LAK on r2SCAN geometries run on amorphous In-Zn oxide (In:Zn = 2:1), O atom (neighbours Zn at 2.06 Å (which has 4 O), In at 2.12 Å (5 O), In at 2.16 Å (5 O), In at 2.52 Å (6 O); 1.9 Å from the defect) at an O vacancy (charge +2; the missing O was bonded to 3 In; nearest metals In at 1.9 Å, In at 2.2 Å, In at 2.5 Å, In at 3.0 Å and In at 3.2 Å) (remark: such values missed their lab check; a learned potential made the glass) finished: ¹⁷O quadrupole coupling C_Q (eQV_zz/h) = -2.11 MHz, ηQ = 0.21
DFT-LDA run on anatase-type TiO2 with Ti-site co-doping by 3 Ta and 1 Li per 16 formula units, lowest-energy arrangement from the search, unstressed, space group Pmm2 (No. 25), ideal-anatase axes a ≤ b, single-domain, T = 0 K, strain held fixed (remark: the same calculation in r2SCAN+rVV10 missed its lab check) finished: average total (electronic + ionic) dielectric constant = 49.1, total (electronic + ionic) dielectric constant along a = 54.9, zero-frequency dielectric constant for E ∥ b = 69.5, c-axis static dielectric constant = 22.9
DFT (PBEsol) run on alpha-cristobalite SiO2 (101) surface carrying 4.9 × 10¹⁴ single silanols/cm², band of the C-C stretch of CH bonded to two C and Ru (mixed with the bend of CH bonded to two C and Ru; scissor of CH2 bonded to C and Ru; one mode per cell) at the reacting site after the step O-H* + Ru(EtCp)(dmpd) → O-Ru(dmpd)* + EtCpH (dmpd = 2,4-dimethylpentadienyl), simulation cell of 1.6 nm² (remark: not checked against measurements; the product may have lower forms; rough, from few k-points) finished: in-plane IR intensity per cell (x + y) = 7.6 km/mol
r2SCAN molecular dynamics run on Si0.5Ge0.5(100)-(2 × 1) with singly H-capped dimer atoms and 6.5 × 10¹⁴ cm⁻² of H replaced by F, recoil ejection of Si from the surface, kick along the outward normal to the Si atom and not to its ligands, which has 3 Si-F and 1 Si-Ge bonds to the surface or its ligands and lies 0.98 Å below the highest atom, 1.22 nm² cell at 0 K, one trajectory after a recoil of 5.487 eV, the departing fragment being the kicked atoms with any ligands that hung on them, less any that have broken away finished: elevation gain of the departing fragment at 29.43 fs = 0.54 Å, elevation gain of the departing fragment at 58.85 fs = 1.01 Å
DFT (r2SCAN) run on NbAl3 [I4/mmm], D022 structure, in shear on (010) along [100], other stresses relaxed finished: length of the most stretched Al–Al bond at 17.5% shear strain = 3.005 Å, length of the most stretched Al–Al bond at 21% shear strain = 3.075 Å, length of the most stretched Al–Al bond at 24.5% shear strain = 3.146 Å, length of the most stretched Al–Al bond at 26.3% shear strain = 3.184 Å, length of the most stretched Al–Al bond at 28% shear strain = 3.221 Å, length of the most stretched Al–Al bond at 29.8% shear strain = 3.260 Å
DFT (r2SCAN) run on In-Ga-Zn oxide (amorphous, 2:1:1 metal atomic ratio), 18 Ga atoms, melt-quench model no. 8, without defects (remark: such values missed their lab check; a learned potential made the glass) finished: mean absolute C_Q(⁷¹Ga) (all sites) = 17.5 MHz, ⁷¹Ga QCC C_Q (mean magnitude over the 11 atoms with oxygen coordination number 4) = 18.4 MHz, ⁷¹Ga QCC C_Q (mean magnitude over the 7 atoms with oxygen coordination number 5) = 16.2 MHz
r2SCAN on HSE06 geometries run on hafnium dioxide (HfO2) [Pca21, No. 29], substitutional lutetium impurity at the hafnium site, charge 0, spin 1/2, about C1 symmetry, nucleus: Hf with 7 O at 2.03 to 2.24 Å, 2.24 Å from the atom with the most spin (remark: a lower, rearranged state exists; the defect's images may have set the spin's place; the electron may be partly the host's own) finished: N↑ − N↓ in the atom's Voronoi cell = -0.004 electrons
ωB97M-V/SMD//B3LYP-D4 run on oxidation of the Ge–Ge bond in the germanium cluster model GeH(GeH3)2–GeH3 by peracetic acid in aqueous solution, etchant conc. 1 M, single-step oxidation, 3 added explicit H₂O (remark: this method missed its lab check; probably too high, as this functional overestimates saddles with a long O-O bond) finished: ΔGTS relative to separated reactants, 2 Ge-O bond formations, Ge-Ge scission, O-O scission and H transfer, 25 °C = 147.5 kJ/mol
r2SCAN ΔSCF on r2SCAN+rVV10 geometries run on bare Ta(110), surface Ta atom (bonded to H and 10 Ta; level with the adsorbate-free surface's top heavy atom; one of 4 alike) beside the adsorbed product of the step SiH3* → SiH2* + H* (earlier: SiH4 dissociates at its bond to H), coverage 0.81 per nm² (remark: its lab check passed, but had no case like this; the product may have lower forms) finished: binding energy of the Ta 4f7/2 photoemission line (zero at the Fermi level, calibrated using one measured line) = 21.91 eV, ΔBE(Ta 4f7/2) vs. the substrate peak = 0.34 eV, ΔBE_initial(Ta 4f7/2) vs. substrate peak = 0.45 eV, final-state term of ΔEB(Ta 4f7/2) relative to the substrate peak = -0.11 eV
RPBE on r2SCAN geometries run on Pt-for-Ru substitution in amorphous Ru50Ta50, site average (remark: the same calculation in r2SCAN missed its lab check; a learned potential made the glass; only 2 sites gave a value; sites were chosen for an easy hop of the host's atom) finished: Ea(vacancy hop) − Ea(Ru self-hop), from barrier difference minus vacancy binding = -0.08 eV
HSE06 on r2SCAN geometries run on amorphous gallium-zinc oxide (5:1 Ga:Zn), Zn atom (bonded to 5 O at 2.02 to 2.16 Å), melt-quench model no. 8, without defects (remark: such values missed their lab check; a learned potential made the glass) finished: ⁶⁷Zn quadrupolar coupling constant C_Q = 11.5 MHz
r2SCAN on HSE06 geometries run on wurtzite AlN [P63mc], Hf on Al's site next to Ti on Al's site, charge 0, spin 1, about C1 symmetry, nucleus: Hf with 4 N at 2.02 to 2.09 Å, part of the defect, 2.91 Å from the atom with the most spin (remark: hardly checked against measurements for such a metal; the isotropic part lacks core polarization) finished: A_iso(¹⁷⁷Hf) = 21.6 MHz, dipolar ¹⁷⁷Hf hyperfine coupling constant T (A∥ = a_iso + 2T) = 10.7 MHz
r2SCAN+rVV10//rev-vdW-DF2 run on adsorbed AlHCl → adsorbed AlCl + adsorbed H on η2-CuAl(001) with Al/Cu termination, lattice axes labelled so that b < c < a (remark: this method puts whole depositions too far uphill) finished: reaction energy with each species adsorbed separately = 0.33 eV
PBEsol on HSE06 geometries run on zinc-blende GaAs [F-43m], Zn on Ga's site next to a vacancy of As, charge +1, spin 1/2, about Cs symmetry, nucleus: As with 4 Ga at 2.45 to 2.47 Å, 2.45 Å from the atom with the most spin (remark: this charge is never the stable one) finished: CQ(⁷⁵As) = 23.7 MHz, N↑ − N↓ in the atom's Voronoi cell = 0.042 electrons
rev-vdW-DF2 run on SiH3(NMe2) adsorbed on bare Re(0001), coverage 0.95 per nm², intact finished: shortest adsorbate–surface Si–Re distance = 2.48 Å
RPBE//rev-vdW-DF2 run on AlH(CH3) on Al/Sc-terminated Al3Sc(111) in the presence of preadsorbed bromine (8.6 × 10¹⁴ atoms/cm²), A = 1.16 nm² (remark: the same calculation in rev-vdW-DF2 missed its lab check on clean surfaces; an adsorbed state may be short-lived) finished: E_f relative to Al(s) and CH4(g) = 1.21 eV, weakening of adsorption relative to the clean surface (positive if weaker) = 1.15 eV
HSE06 on r2SCAN geometries run on amorphous indium-gallium oxide (3:1 In:Ga), In atom (bonded to 6 O at 2.12 to 2.52 Å), melt-quench model no. 8, without defects (remark: such values missed their lab check, which had only other elements; a learned potential made the glass) finished: ¹¹⁵In C_Q = 269 MHz
r2SCAN with HSE06 band edges run on tetragonal barium titanium oxide, substitutional silicon impurity at the oxygen site, Wyckoff 1b site with 2 Ti neighbours, mean distance 2.05 Å, under the most favourable growth conditions, Δμ_Si = -0.73 eV and Δμ_O = -5.08 eV relative to the elemental phases (remark: the perfect host is probably unstable at 0 K; a lower state may be missing; not checked against measurements) finished: defect formation energy at the valence band maximum (q = +2) = -1.53 eV
PBE0-D3(BJ)//ωB97X-D3(BJ) run on gas-phase ion-pair formation e⁻ + TiPh(OMe)3 → TiPh(OMe)2⁺ (rearranged) + OCH3⁻ + e⁻ (remark: not checked against measurements) finished: reaction threshold energy from thermochemistry at 0 K = 9.05 eV
hybrid DFT (HSE06) run on HfO2, tetragonal, S.G. P42/nmc, cation sites 3.12% Sc and 3.12% P, fully relaxed Hf30ScPO64 supercell, one special quasi-random structure (remark: not checked against measurements; the tetragonal cell is distorted, and is tetragonal only on average; the cell is held, and may deform if free) finished: average high-frequency dielectric constant ε∞ = 4.38
DFT (r2SCAN) run on zirconium boride (ZrB2) [P6/mmm, No. 191], AlB2-type, uniaxial tension along [2-1-10], other stress components relaxed finished: bond length d of the most stretched B–B pair at a tensile strain of 0% = 1.829 Å, bond length d of the most stretched B–B pair at a tensile strain of 1% = 1.843 Å, bond length d of the most stretched B–B pair at a tensile strain of 2.5% = 1.866 Å, bond length d of the most stretched B–B pair at a tensile strain of 5% = 1.905 Å, bond length d of the most stretched B–B pair at a tensile strain of 7.5% = 1.945 Å, bond length d of the most stretched B–B pair at a tensile strain of 10% = 1.986 Å
HSE06 on r2SCAN geometries run on amorphous gallium-zinc oxide (1:5 Ga:Zn), Zn atom (bonded to 4 O at 1.94 to 2.03 Å), melt-quench model no. 4, without defects (remark: such values missed their lab check; a learned potential made the glass) finished: ⁶⁷Zn quadrupolar coupling constant C_Q = 18.5 MHz
LC-ωPBE-D3(BJ)/SMD//B3LYP-D4 run on HF2⁻-mediated Ta–O bond scission in the Ta2O5 model cluster TaO(OH)2-OTaO(OH)2 in water, 3 additional explicit water molecules, 1 M etchant, pathway in which the metal first binds the incoming group (remark: this method missed its lab check; the change with temperature is unreliable; the metal has fewer neighbors than in many solids, so may react far more easily than its film; the metal may hold too few waters; ωB97M-V's barriers on metals are below measured ones; forms with a further bridge, which can be much lower, were left out) finished: log10 of the Eyring rate constant per bond (s⁻¹) at 80 °C and 1 M etchant = 2.7
hybrid DFT (HSE06) run on Al on Si's site near the interface of SiO2 on the polar faces of Al0.25Ga0.75N, 5.7 Å into the amorphous SiO2 from interface 2, the N face, (000-1), of Al0.25Ga0.75N against SiO2, at a site bonded to 4 O (remark: one site in one model; a metastable level; this method missed its lab check; includes rebonding) finished: offset ΔQ of the potential energy minima in the configuration coordinate diagram, +1/0 = 11.9 amu^½ Å
r2SCAN on r2SCAN+rVV10 geometries run on amorphous Al2SiO5, reaction Al-O + HCl → Al-Cl + H-O of one molecule with one Al-O bond, at one 1.92 Å bond picked for a low transition state, with the attacked Al bonded to 5 O, and the leaving O to 3 Al at angles of 124° and 127° to the bond (remark: barely checked against measurements; a learned potential made the glass; probably about 0.2 eV too low, to judge by coupled cluster on molecules; the search is unsure in glasses with a metal) finished: ETS (vs. free gas + empty glass) = 0.02 eV, ETS − E(lowest state of the molecule beside the bond) = 0.35 eV
transition-state theory on r2SCAN+rVV10 run on a single Pt adatom on Ti(0001) under 3% of biaxial tension (remark: not checked against measurements; the prefactor is assumed, and may be tenfold off) finished: Γ_hop per path in the easiest direction at 25 °C = 3e+09 s⁻¹, Γ_hop per path in the easiest direction at 100 °C = 1.8e+10 s⁻¹, Γ_hop per path in the easiest direction at 250 °C = 1.4e+11 s⁻¹, Γ_hop per path in the easiest direction at 400 °C = 4.8e+11 s⁻¹
r2SCAN+rVV10 run on clean anatase TiO2(101) surface, F atom (bonded to Mo; F-Mo 1.84 Å; one of 2 alike) of intact adsorbed MoF6, surface concentration Γ = 0.86 nm⁻² (remark: at best metastable, as a reacted form is lower) finished: perpendicular height above the outermost heavy atom of the adsorbate-free substrate = 3.3 Å
HISS run on HfZrO4 [Pc], F on O's site next to interstitial H, on the O site with 1 Hf + 2 Zr neighbours at a mean 2.11 Å, net spin 1 μB at charge -1 and 0 μB at charge -2 (remark: one charge is never the lowest (negative U); one vibration describes it poorly; such barriers missed their lab check, and real ones can be far lower) finished: classical e⁻ capture barrier (CCD curve crossing, q_initial = -1) = 0.57 eV
HSE06 on r2SCAN+rVV10 geometries run on Mg-Ge codoped zincblende AlN with 25% and 25% of the cations replaced, respectively, fully relaxed Al24Mg12Ge12N48 supercell, one special quasi-random structure (remark: not checked against measurements) finished: valence-band maximum relative to that of the wurtzite phase, aligned at the anions = -0.07 eV, shift of the conduction band minimum from its wurtzite-phase value, referenced to the anions = -0.04 eV
PBEsol on HSE06 geometries run on alpha-Al2O3 [R-3c], C on O's site next to F on O's site, charge +1, spin 1, about C1 symmetry, nucleus: Al with 5 O at 1.82 to 2.09 Å and 1 C at 2.10 Å, 2.1 Å from the atom with the most spin (remark: the ground state is unsure) finished: N↑ − N↓ in the atom's Voronoi cell = 0.052 electrons
HISS + transition-state theory with a kT/h prefactor run on O vacancy in the interface region of SiO2 on relaxed Si0.25Ge0.75(001), 5.4 Å into the amorphous SiO2 from interface 1, total charge 0, reaction: Si-Si + H2 → Si-H + H-Si (remark: one path at one site in one model; not checked against measurements) finished: log10(kf/s⁻¹) with zero-point energy correction at 125 °C = -16.9, log10(kf/s⁻¹) with zero-point energy correction at 400 °C = -4.5, log10 of the backward rate constant in s⁻¹, including ZPE correction, at 125 °C = -31.1, log10 of the backward rate constant in s⁻¹, including ZPE correction, at 400 °C = -12.9
PBE0-D4//rev-vdW-DF2 run on gaseous Ga2(C6H14NO)2(Me)4 in the saturated vapor over solid Ga2(C6H14NO)2(Me)4 (C6H14NO has SMILES CC(C)N([O-])C(C)C), molecular solid, space group P-1, 1 formula unit in the primitive cell, assumed isostructural with the aluminum analog (remark: the same calculation in rev-vdW-DF2 missed its lab check on differences between like compounds; melting and decomposition are ignored; this method overstates metal-organics' vapor pressures, on average over tenfold) finished: gas-phase mole fraction at the 1 Torr saturation temperature = 1